According to PBEsol, the band of the scissor of NH2 bonded to Hf and Si (one mode per cell) at the reacting site after the step N-Hf(NH2)(NMe2)2* + NH3 → N-Hf(NH2)2(NMe2)* + HNMe2 (earlier: Hf(NMe2)4 binds at N-H and loses NMe2 as HNMe2, then NH3 replaces the grafted group's NMe2 with NH2, releasing HNMe2) on β-Si3N4(0001) with 6.0 NH2 and 6.0 NH per nm² (1.5 nm² cell) (remark: not checked against measurements; another conformer than in r2SCAN+rVV10; the product may have lower forms; rough, from few k-points) has an infrared intensity (per cell, summed over both in-plane directions) of 65 km/mol. According to HSE06-D3(BJ)//r2SCAN+rVV10, the etch step *Al + *OH + HI(g) → *Al-I + H2O(g) (HI turning OH into H2O) on OH-covered amorphous Al2O3 (7.2 nm⁻²) (surface unit cell of 1.11 nm²) (remark: not checked against measurements; one patch of a glass that a learned potential made; other bonds change too; the surface is metastable, as it has a lower form) has a reaction energy (from the separated reactants to the separated products) of -0.33 eV and a reaction energy (from the separated reactants to the adsorbed products, before desorption) of -0.88 eV.